With PBE, we obtain for SrAlSi (space group P-6m2, #187) a volumetric mass density of 3.17 g/cc, an energy relative to competing phases of -35 meV per atom, an E_coh of 3.60 eV per atom and a density of states at the Fermi level of 0.43 per eV per atom.

With r2SCANh, we obtain for RbNaMg2H6 (space group P4/mmm, #123) an enthalpy of formation of -0.30 eV per atom.

With r2SCAN, we obtain for GdOs4GeSi (space group Cmmm, #65) a computed energy gap of 0.00 eV.

With LDA, we obtain for LaZnGa (space group Pnma, #62) a volumetric mass density of 7.28 g/cc and a density of states at the Fermi level of 0.37 per eV per atom.

With PBE+U, we obtain for Mg5Mn2O8 (space group Immm) a volumetric mass density of 3.81 g/cc.

Calculations on YbPt (space group Pnma, #62) with r2SCAN yield a volumetric mass density of 14.07 g/cc, an energy relative to competing phases of 7 meV per atom, an E_coh of 5.05 eV per atom and a density of states at the Fermi level of 2.19 per eV per atom.

With r2SCAN+rVV10, we obtain for YAuCl6 (space group C2) an enthalpy of formation of -1.50 eV per atom.

With HSE06, we obtain for CsSnI3 (space group R-3c, #167) a computed energy gap of 0.82 eV.

With HSE06, we obtain for Cs2Li3GaO4 (space group Ibam, #72) a computed energy gap of 5.49 eV.

Calculations on Th2OCl (space group P-3m1, #164) with r2SCAN+rVV10 yield a volumetric mass density of 9.31 g/cc, an energy relative to competing phases of 281 meV per atom, an E_coh of 6.35 eV per atom and a density of states at the Fermi level of 0.42 per eV per atom.

Calculations on Cs2SnSe3 (space group Cmcm, #63) with r2SCAN+rVV10 yield a magnetic moment of 0.00 μB per atom.

Calculations on Na5Fe4O8 (space group P-4) with r2SCAN yield an enthalpy of formation of -1.61 eV per atom.

Calculations on Cs2LiVI6 (space group P-3m1) with r2SCAN+rVV10 yield a volumetric mass density of 4.70 g/cc, an energy relative to competing phases of -6 meV per atom and an E_coh of 2.99 eV per atom.

Calculations on KMoF4 (space group Cmcm, #63) with r2SCAN+U yield an enthalpy of formation of -2.92 eV per atom.

Calculations on BeHBO3 (space group P1, #1) with r2SCAN0 yield a computed energy gap of 10.08 eV.

With r2SCAN, we obtain for ordered Na0.5Li0.5Si (space group C2/c, #15) a r2SCAN-calculated ε_inf of 8.13.

Calculations on CeNi5Ge3 (space group Cmcm, #63) with r2SCAN yield a computed energy gap of 0.00 eV.

With r2SCAN, we obtain for CsScSiO4 (space group F-43m, #216) a volumetric mass density of 3.19 g/cc, an energy relative to competing phases of 57 meV per atom and an E_coh of 6.04 eV per atom.

With HSEsol, we obtain for ordered Cs0.75Rb0.25Au (space group P-3m1, #164) an atomic volume of 37.6 Å³/atom.

With r2SCAN, we obtain for WRu4Al3 (space group Im-3m, #229) a volumetric mass density of 10.15 g/cc, an energy relative to competing phases of 46 meV per atom, an E_coh of 6.11 eV per atom and a density of states at the Fermi level of 0.51 per eV per atom.

Calculations on RbFeVO4 (space group I-4, #82) with r2SCAN yield an enthalpy of formation of -2.19 eV per atom.

With r2SCAN, we obtain for La5NiPb3 (space group P6_3/mcm, #193) a largest atomic magnetic moment of 0.06 μ_B, a magnetic polarization J of 0.03 T, an unsigned degree of spin polarisation at EF of 42 % and an energetic preference for ferromagnetism over the lowest-lying alternative ordering of 3 meV per magnetic atom.

With r2SCAN, we obtain for CeMgRe2B8 (space group Amm2, #38) an enthalpy of formation of -0.39 eV per atom.

With r2SCAN, we obtain for La2CuTcO6 (space group P2_1/c, #14) a volumetric mass density of 7.05 g/cc, an energy relative to competing phases of 14 meV per atom and an E_coh of 6.08 eV per atom.

With the learned potential PET-OMat (on structures that it relaxed and DFT didn't), we obtain for PuOF2 (space group Cmc21) (ion: F, by: vacancy) a F vacancy migration barrier from a machine-learned potential of 0.13 eV and a F vacancy migration barrier for 3D diffusion (machine-learning potential) of 0.52 eV.

With r2SCAN+rVV10, we obtain for NaGeBr3 (space group Cmcm, #63) a B0 of 29 GPa.

With r2SCAN, we obtain for Mn2Os(CN)6 (space group P-31m, #162) an atomic volume of 14.2 Å³/atom.

With PBE, we obtain for U3Pt3Sn4 (space group I-43d, #220) a magnetic moment of 0.19 μB per atom.

Calculations on double perovskite Sr2YRuO6 with r2SCAN yield a largest altermagnetic band splitting of 0.11 eV, an average altermagnetic spin splitting of 0.014 eV and an altermagnetic (AM) stabilisation energy ΔE = min(E_non-AM) − min(EAM) of 0.5 meV per magnetic atom.

With r2SCAN, we obtain for Sc3Ru2Si3 (space group P6_3/mcm, #193) (remark: the magnetic order is undecided) a largest atomic magnetic moment of 0.68 μ_B, a magnetic polarization J of 0.00 T, an unsigned degree of spin polarisation at EF of 0.0 % and an energetic preference for ferromagnetism over the lowest-lying alternative ordering of -2 meV per magnetic atom.

With r2SCAN, we obtain for Ti3InN (space group Cmcm, #63) a computed energy gap of 0.00 eV.

With PBE, we obtain for PbLu2O4 (space group Cmcm, #63) a volumetric mass density of 9.89 g/cc, an energy relative to competing phases of 111 meV per atom and an E_coh of 6.12 eV per atom.